crystal  symmetry  case  method  remark  result
HfZrO4  Pc  interstitial H next to interstitial O, polar orthorhombic phase, Hf and Zr in alternate (001) planes, charge +1, at a 3-fold site of O, C1 symmetry, local vibrational mode: the 3rd highest of 4, a bend or wag of H across its bond to O  HSE06 at r²SCAN's lattice  -  harmonic frequency ω 957 1/cm
Rh(111) (clean surface)  -  surface Rh atom (bonded to 9 Rh, and to N of the adsorbate; 0.3 Å above the adsorbate-free surface's top heavy atom; one of 3 alike) beside intact adsorbed HfCp(NMe2)3, coverage 1.01 × 10¹⁴ cm⁻²  RPBE ΔSCF on r²SCAN+rVV10 geometries  its lab check passed, but had no case like this  Rh 3d5/2 BE (vs. EF, one-point calibration to experiment) 307.15 eV; ΔBE(Rh 3d5/2) vs. the substrate peak -0.07 eV
adsorbed TiCl4 on clean NiAl(110)  -  undissociated, 1.08 molecules/nm²  rev-vdW-DF2  the same calculation in r2SCAN+rVV10 missed its lab check  E_ads (negative for stable adsorption) -1.60 eV
a free-standing (011) film of 8 cation layers cut from polar orthorhombic (Pca21) ZrO2  -  polar axis c, with 1 × (O replaced by 2 F) on each face per 38 Å² cell, faces named by its polarization as cut  r²SCAN+rVV10  not checked against measurements; the film left that phase as it relaxed, and what it became depends on the search  average bond length in cation layer 7 from the positive polar surface 2.149 Å; average bond length in cation layer 8 from the positive polar surface 2.082 Å
amorphous In-Zn mixed oxide with a molar In-to-Zn ratio of 1:1  -  O atom (bonded to 1 In and 3 Zn at 1.91 to 2.32 Å), pristine structure from quench run 1  r²SCAN with semicore states  such values missed their lab check; a learned potential made the glass  ¹⁷O quadrupolar coupling constant C_Q 3.48 MHz
AlMe3 adsorbed on bare Re(0001)  -  coverage 0.95 per nm², intact  rev-vdW-DF2  -  d_min(Al_ads-Re_surf) 2.61 Å
a (001) superlattice of rutile TiO2 and GeO2  -  1 and 3 cation planes in turn, stress-free, space group Cmmm, the ideal rutile cell's axes a ≤ b  r²SCAN+rVV10  not checked against measurements  lattice constant a 4.450 Å; unit-cell dimension b 4.450 Å; c lattice parameter 2.900 Å; formula-unit volume 28.71 Å³; maximum deviation of the cell angles from 90° 0.3 °
N adatom overlayer on Ni/Si-terminated NiSi(111)  -  supercell area of 1.16 nm²  rev-vdW-DF2  -  work function for an areal density of 0.9 adsorbates per nm² 4.99 eV; mean Bader partial charge summed over each adsorbate, at 0.9 adsorbates per square nanometer -2.14 e; work function for an areal density of 3.5 adsorbates per nm² 4.94 eV; mean Bader partial charge summed over each adsorbate, at 3.5 adsorbates per square nanometer -2.07 e